When tetragonal Mn2FeSi in #119 is calculated with r2SCAN, the theoretical band gap Eg is 0.00 eV.